crystal	space group	case	method	remark	result
Al<sub>3</sub>Ir<sub>4</sub>Ti	I4/mmm	-	DFT-PBEsol	-	bulk modulus B 247 GPa
Sr2TiAlO6	Fm-3m	-	HISS	-	N(E) within ~0.2 eV of E<sub>F</sub> 0.349 states/eV per atom
Mg<sub>6</sub>Ca<sub>2</sub>SrN<sub>6</sub>	P-31m	-	LMBJ	doubtful	electron band mass 0.67 mₑ
PbCdSe2	R-3m	+2% uniaxial strain along [0001]	DFT-PBEsol	without LO-TO splitting	highest Γ-point phonon frequency 151 1/cm
Al<sub>3</sub>PdTaTi	Amm2	-	DFT-HSE06	-	calculated VBM–CBM gap 0.00 eV
CrGe	P213	+1% biaxial strain in the (001) plane	MACE-MPA-0 (machine-learned potential)	-	V/N 13.9 Å³/atom
NbS	P-6m2	-	DFT (LDA)	-	N(E) within ~0.4 eV of E<sub>F</sub> 0.621 states/eV per atom
ScNbMoGa	P4mm	-	r2SCAN+rVV10	-	V/N 17.5 Å³/atom
K2PdS2	Cmc21	-	DFT-HSE06	-	calculated E<sub>g</sub>^dir 2.744 eV; hole conductivity effective mass (directional harmonic mean) 1.443 mₑ
Ag2SiS2Te	Imm2	-	DFT (LDA)	-	electron band mass 0.12 mₑ
KFePb2O6	R3	-	DFT-r2SCAN	not the ground state; without LO-TO splitting	highest Γ-point phonon frequency 614 1/cm
AlInPAs	Pmm2	+1.5% strain along the [001] axis, no transverse cell relaxation	GW (G₀W₀@HSE06)	-	calculated E<sub>g</sub>^dir 1.810 eV
Hg<sub>3</sub>MgTe<sub>4</sub>	P-4m2	-	DFT-PBEsol	without LO-TO splitting	highest Γ-point phonon frequency 256 1/cm
Ga<sub>6</sub>Ir<sub>2</sub>CeLa	Amm2	+1% biaxial strain parallel to (001)	DFT-r2SCAN	-	N(E) within ~0.2 eV of E<sub>F</sub> 0.909 states/eV per atom; energy difference ΔE with respect to the unstrained lattice 1.219 meV per atom; average in-plane stress (tensile positive) 0.888 GPa
SnGe	P-3m1	-	BEEF-vdW	-	N(E) within ~0.2 eV of E<sub>F</sub> 0.241 states/eV per atom; mean magnitude of the group velocity on the Fermi surface 3.873 10⁵ m/s
PdLaCa	Cmcm	-	DFT-HSE06	-	N(E) within ~0.2 eV of E<sub>F</sub> 0.684 states/eV per atom